[r²SCAN] SrO2 [I4/m]: computed VBM–CBM gap = 3.48 eV
[r2SCAN+rVV10] La2Sn2O5 [R-3m, No. 166]: formation energy from the elements = -2.45 eV/atom